DFT results

Al6SO2Se6 [Imm2] | DFT (PBEsol) | Al2SSe2–Al2OSe2 mixing energy (Imm2 endmembers as reference) 1.627 meV atom⁻¹